Simulation summary

[PET-OMat-S (machine-learned potential)] Co3Sn4 [R-3m], (10-11) surface, 10.3 Å film: surface energy per unit area = 0.91 J m⁻²